Crystal & Space group & Method & Result \\
\hline
TlHg2UCl6 & Fm-3m & HSE06 & largest unsigned sphere-projected magnetic moment among uranium sites 1.07 μB \\
MgNi2B2 & I4/mmm & r2SCAN & formation enthalpy -0.26 eV/atom \\
CaNa$_{5}$P$_{4}$Ta & Cc & r2SCAN & shortest Ta–P distance 2.37 angstrom; shortest Na–P distance 2.84 angstrom; shortest Ca–P distance 2.90 angstrom \\
F$_{6}$In$_{3}$Sc & Fmmm & r2SCAN & V/N 19.0 Å³ per atom \\